Computed values

crystal	system	method	remark	result
amorphous oxide of In and Ga in the atomic ratio 3:1	O atom (of a hydroxyl; neighbours Ga at 1.92 Å (which has 4 O), Ga at 2.22 Å (5 O), In at 2.47 Å (4 O); H at 0.969 Å; 0.97 Å from the defect) at interstitial H (charge -1; as a hydroxyl; nearest metals Ga at 2.4 Å, Ga at 2.5 Å, In at 2.7 Å, Ga at 2.8 Å and In at 3.0 Å)	HSE06 on r²SCAN geometries	such values missed their lab check; a learned potential made the glass; it may ionize in a larger cell; metals trap two of the electrons, and in HSE06 such forms are almost never as stable as charge +1; includes a lasting rearrangement of the glass	¹⁷O quadrupolar coupling constant C_Q -6.43 MHz; EFG asymmetry parameter η 0.35
amorphous oxide of In and Ga in the atomic ratio 1:2	O atom (bonded to 2 In and 1 Ga; 2.70 Å from the defect) at interstitial H (charge -1; as a hydroxyl; nearest metals In at 2.4 Å, In at 2.7 Å, In at 2.7 Å, In at 2.8 Å and In at 3.0 Å)	r²SCAN	such values missed their lab check; a learned potential made the glass; it may ionize in a larger cell; metals trap two of the electrons, and in HSE06 such forms are almost never as stable as charge +1; includes a lasting rearrangement of the glass	¹⁷O quadrupolar coupling constant C_Q 5.11 MHz; EFG asymmetry parameter η 0.35
InGaZnO4 in a low-density amorphous state at 5.24 g/cm³	O atom (of a hydroxyl; neighbours Zn at 2.03 Å (which has 5 O), In at 2.14 Å (3 O); H at 0.977 Å; 0.98 Å from the defect) at interstitial H (charge -1; as a hydroxyl; nearest metals Zn at 2.5 Å, Ga at 2.5 Å, In at 2.6 Å, In at 2.7 Å and Zn at 3.0 Å)	HSE06 on r²SCAN geometries	such values missed their lab check; a learned potential made the glass; metals trap two of the electrons, and in HSE06 such forms are almost never as stable as charge +1; includes a lasting rearrangement of the glass	¹⁷O quadrupolar coupling constant C_Q -6.12 MHz; EFG asymmetry parameter η 0.28
amorphous In-Ga-Zn oxide (In:Ga:Zn = 1:1:2)	O atom (bonded to 1 Ga and 2 Zn at 1.83 to 1.92 Å), defect-free, quenched sample 6	r²SCAN with semicore states	such values missed their lab check; a learned potential made the glass	¹⁷O quadrupolar coupling constant C_Q 4.81 MHz
a-InGaZnO (In:Ga:Zn = 1:2:1)	O atom (bonded to 2 In, 1 Ga and 1 Zn; 3.48 Å from the defect) at interstitial H (charge +1; as a hydroxyl; nearest metals Zn at 2.3 Å, Ga at 2.5 Å, In at 2.7 Å, Zn at 2.8 Å and Ga at 3.0 Å)	LAK on r²SCAN geometries	such values missed their lab check; a learned potential made the glass; includes a lasting rearrangement of the glass	¹⁷O quadrupolar coupling constant C_Q 1.32 MHz
a-In2O3	O atom (bonded to 3 In at 2.10 to 2.19 Å), quenched, defect-free, sample ID 2	LAK on r²SCAN geometries	such values missed their lab check; a learned potential made the glass	¹⁷O quadrupolar coupling constant C_Q 3.70 MHz
a-InGaZnO (In:Ga:Zn = 3:2:1)	O atom (bonded to 3 In; 3.20 Å from the defect) at an O vacancy (charge +2; the missing O was bonded to 2 In and 1 Ga; nearest metals In at 2.2 Å, Ga at 2.3 Å, In at 2.6 Å, In at 3.0 Å and Ga at 3.4 Å)	HSE06 on r²SCAN geometries	such values missed their lab check; a learned potential made the glass; the sign means little, as η is near 1	¹⁷O quadrupolar coupling constant C_Q 5.16 MHz
amorphous Ga-Zn oxide (Ga:Zn = 5:1)	O atom (bonded to 3 Ga at 1.86 to 1.92 Å) (the 2nd highest in coupling of 3 such), defect-free, quenched sample 2	HSE06 on r²SCAN geometries	such values missed their lab check; a learned potential made the glass	¹⁷O quadrupolar coupling constant C_Q 5.56 MHz
a-InGaZnO (In:Ga:Zn = 4:2:3)	O atom (bonded to 1 In and 2 Ga at 1.88 to 2.11 Å), quenched, defect-free, sample ID 5	r²SCAN	such values missed their lab check; a learned potential made the glass	¹⁷O quadrupolar coupling constant C_Q 4.56 MHz; EFG asymmetry parameter η 0.66
a-InGaZnO (In:Ga:Zn = 1:3:2)	O atom (bonded to 1 In and 3 Zn; 3.34 Å from the defect) at an O vacancy holding two H (charge +2; as one H on metal and a hydroxyl; the missing O was bonded to 2 In, 1 Ga and 1 Zn; nearest metals Ga at 1.7 Å, In at 2.2 Å, Zn at 2.6 Å, In at 2.7 Å and Ga at 3.7 Å)	LAK on r²SCAN geometries	such values missed their lab check; a learned potential made the glass	¹⁷O quadrupolar coupling constant C_Q -2.64 MHz
amorphous In-Ga oxide (In:Ga = 1:1)	O atom (bonded to 1 In and 2 Ga; 3.40 Å from the defect) at interstitial H (charge +1; as a hydroxyl; nearest metals In at 2.7 Å, Ga at 2.7 Å, In at 2.7 Å, Ga at 2.8 Å and In at 2.9 Å)	HSE06 on r²SCAN geometries	such values missed their lab check; a learned potential made the glass; includes a lasting rearrangement of the glass	¹⁷O quadrupolar coupling constant C_Q 5.64 MHz
a-InGaZnO (In:Ga:Zn = 1:4:1)	O atom (bonded to 1 In and 2 Ga; 3.48 Å from the defect) at interstitial H (charge +1; as a hydroxyl; nearest metals In at 2.5 Å, In at 2.7 Å, Ga at 3.0 Å, In at 3.2 Å and In at 3.3 Å)	HSE06 on r²SCAN geometries	such values missed their lab check; a learned potential made the glass	¹⁷O quadrupolar coupling constant C_Q 6.73 MHz
a-InGaZnO (In:Ga:Zn = 2:1:1)	O atom (bonded to 1 In and 2 Ga; 2.60 Å from the defect) at an O vacancy holding one H (charge -1; as H on metal; the missing O was bonded to 1 In, 1 Ga and 1 Zn; nearest metals In at 2.2 Å, In at 2.6 Å, Ga at 3.3 Å, Zn at 3.6 Å and Ga at 3.8 Å)	LAK on r²SCAN geometries	such values missed their lab check; a learned potential made the glass; it may ionize in a larger cell; metals trap two of the electrons, and in HSE06 such forms are almost never as stable as charge +1; includes a lasting rearrangement of the glass	¹⁷O quadrupolar coupling constant C_Q 4.31 MHz
amorphous In-Ga-Zn oxide (In:Ga:Zn = 2:2:1)	O atom (bonded to 2 In, 1 Ga and 1 Zn at 1.82 to 2.37 Å), defect-free, quenched sample 2	r²SCAN with semicore states	such values missed their lab check; a learned potential made the glass	¹⁷O quadrupolar coupling constant C_Q 2.71 MHz
amorphous Ga-Zn oxide (Ga:Zn = 2:1)	O atom (bonded to 3 Ga and 1 Zn at 1.85 to 2.28 Å), defect-free, quenched sample 1	r²SCAN with semicore states	such values missed their lab check; a learned potential made the glass	¹⁷O quadrupolar coupling constant C_Q -3.60 MHz
amorphous oxide of In and Ga in the atomic ratio 2:1	O atom (bonded to 2 In and 1 Ga; 3.28 Å from the defect) at an O vacancy (charge 0; the missing O was bonded to 1 In and 2 Ga; nearest metals In at 1.7 Å, Ga at 1.8 Å, Ga at 2.5 Å, Ga at 3.3 Å and In at 3.4 Å)	r²SCAN	such values missed their lab check; a learned potential made the glass; includes a lasting rearrangement of the glass	¹⁷O quadrupolar coupling constant C_Q 6.04 MHz; EFG asymmetry parameter η 0.05
amorphous In-Ga-Zn oxide (In:Ga:Zn = 3:1:2)	O atom (bonded to 2 In and 1 Zn at 1.92 to 2.11 Å), defect-free, quenched sample 5	HSE06 on r²SCAN geometries	such values missed their lab check; a learned potential made the glass	¹⁷O quadrupolar coupling constant C_Q 5.68 MHz
a-InGaZnO (In:Ga:Zn = 3:1:1)	O atom (bonded to 1 In and 2 Ga; 3.92 Å from the defect) at an O vacancy holding one H (charge -1; as H on metal; the missing O was bonded to 2 In and 1 Zn; nearest metals In at 1.6 Å, In at 2.1 Å, In at 2.2 Å, Zn at 2.6 Å and Zn at 3.1 Å)	HSE06 on r²SCAN geometries	such values missed their lab check; a learned potential made the glass; it may ionize in a larger cell; metals trap two of the electrons, and in HSE06 such forms are almost never as stable as charge +1	¹⁷O quadrupolar coupling constant C_Q 3.41 MHz
amorphous oxide of Ga and Zn in the atomic ratio 1:1	O atom (bonded to 1 Ga and 2 Zn; 2.52 Å from the defect) at an O vacancy holding one H (charge +1; as H on metal; the missing O was bonded to 2 Ga and 1 Zn; nearest metals Zn at 1.9 Å, Ga at 2.1 Å, Ga at 2.2 Å, Ga at 3.2 Å and Zn at 3.2 Å)	HSE06 on r²SCAN geometries	such values missed their lab check; a learned potential made the glass	¹⁷O quadrupolar coupling constant C_Q 4.93 MHz
a-InGaZnO (In:Ga:Zn = 2:1:3)	O atom (bonded to 3 In and 1 Zn at 1.98 to 2.25 Å), quenched, defect-free, sample ID 1	LAK on r²SCAN geometries	such values missed their lab check; a learned potential made the glass	¹⁷O quadrupolar coupling constant C_Q 3.01 MHz
amorphous oxide of In and Ga in the atomic ratio 1:5	O atom (bonded to 2 In and 2 Ga; to 1 In and 2 Ga without the defect; 2.42 Å from the defect) at interstitial H (charge -1; as H on metal; nearest metals Ga at 1.7 Å, Ga at 1.8 Å, Ga at 2.3 Å, Ga at 2.8 Å and In at 3.3 Å)	HSE06 on r²SCAN geometries	such values missed their lab check; a learned potential made the glass; usually not the lowest form at this charge	¹⁷O quadrupolar coupling constant C_Q 3.17 MHz
amorphous oxide of In and Zn in the atomic ratio 1:1	O atom (bonded to 2 In and 2 Zn at 1.91 to 2.28 Å), quenched, defect-free, sample ID 2	r²SCAN	such values missed their lab check; a learned potential made the glass	¹⁷O quadrupolar coupling constant C_Q -2.57 MHz; EFG asymmetry parameter η 0.87
a-InGaZnO (In:Ga:Zn = 4:1:1)	O atom (bonded to 2 In and 2 Zn; 3.56 Å from the defect) at interstitial H (charge +1; as a hydroxyl; nearest metals In at 2.6 Å, In at 2.6 Å, In at 2.7 Å, In at 3.2 Å and In at 3.5 Å)	HSE06 on r²SCAN geometries	such values missed their lab check; a learned potential made the glass; the structure isn't a minimum in HSE06	¹⁷O quadrupolar coupling constant C_Q -2.73 MHz
a-InGaZnO (In:Ga:Zn = 5:1:3)	O atom (bonded to 3 In and 1 Zn; 3.22 Å from the defect) at interstitial H (charge +1; as a hydroxyl; nearest metals Zn at 2.3 Å, In at 2.6 Å, In at 2.7 Å, In at 2.8 Å and In at 2.9 Å)	LAK on r²SCAN geometries	such values missed their lab check; a learned potential made the glass	¹⁷O quadrupolar coupling constant C_Q 2.94 MHz